Simulation summary

We ran sX-LDA on the (11-20) surface of CsHSe (space group R3m) (14.0 Å film) (remark: doubtful: it includes the strain energy of another functional's geometry) and found that its surface energy σ is 0.20 J/m2.
When Mg₂ZnN₂ (100) (space group C2/m, monoclinic) (9.3 Å slab) is calculated with HSE06, the E_vac − E_CBM is 3.25 eV.